Computed values

We ran rev-vdW-DF2 on an ordered monolayer of the carboxylic acid C7H6O2 (R-COOH → RCOO* + ½ H2, R = phenyl) on clean RuAl(110) surface (3.99 molecules per nm², 2 per cell) (remark: not checked against measurements; r2SCAN+rVV10's magnetism here may be an artefact) and found that its ΔE_rxn per molecule (vs uncoated surface + gas, negative if favourable) is -1.67 eV, its reaction energy per unit area relative to the uncoated surface and gas-phase molecules (negative = favorable) is -6.7 eV/nm² and its work function of the surface without the monolayer is 4.94 eV.
When polar orthorhombic ZrO2 (space group 29) with cation-site Lu at 6.25% and compensating O vacancies on 1.56% of the O sublattice (clamped to the polar phase's (001) plane at 0% biaxial strain, in its own lowest orientation, one quasi-random Zr30Lu2O63 cell) is calculated with r2SCAN+rVV10, the average volume per cation is 34.14 Å³ and the mean biaxial stress (tension positive) is 0.0 GPa.
We ran hybrid DFT (HSE06) on F on As's site in free-standing monolayer arsenene (buckled honeycomb) (remark: depends on the cell's size; the same atoms are lower as another defect; not checked against measurements) and found that its formation energy for charge state q = 0, with μ_As from solid As and the other species referenced to F2 gas is -0.93 eV and its ΔHf (q = 0) with the monolayer as the As reservoir and the elements as the other reservoirs is -0.95 eV.
When one O atom captured by the Zr monovacancy in zirconium silicide (ZrSi2) (#63) (O next to 2 Si) is calculated with DFT (r2SCAN), the QTAIM atomic charge q(O) is -1.65 e and the Bader atomic volume of oxygen is 12.0 Å³.